DFT-r2SCAN run on PSbSnSr2 (P21/m) (remark: without LO-TO splitting) finished: highest Γ-point phonon frequency = 292 cm⁻¹
r2SCAN+D3(BJ)-ATM run on ReMoS3Te (P3m1), at 3 GPa finished: near-Fermi-level density of states (DOS, window half-width ≈ 0.2 eV) = 0.370 states/eV per atom